DFT results

- Al (Fm-3m), random distribution of Rh on the Al sublattice, 12.0 defects per 100 lattice sites, static lattice, directionally averaged: r²SCAN + Kubo-Greenwood on PBEsol geometries ρ0 48.0 uOhm cm, residual resistivity per unit defect concentration 4.0 μΩ cm per % of sites
- CoSi2 (Fm-3m), random distribution of F on the Co sublattice, Co-site fraction 36%, overall site fraction 12.1/100, no phonons, direction-averaged: PBEsol + Kubo-Greenwood (remark: the true value may be far higher, owing to localization; the lattice partly rebuilt itself on relaxing; a cell changed shape, which a film might not allow) ρ0 351 uOhm cm, residual resistivity per unit defect concentration 29 μΩ cm per % of sites
- TiSi2 (Fddd), randomly placed Co atoms on Ti sites, 2.9 per 100 lattice sites, or 9% of the Ti sites, atoms at rest, averaged over directions: PBEsol + Kubo-Greenwood ρ0 115 uOhm cm, residual resistivity per unit defect concentration 40 μΩ cm per % of sites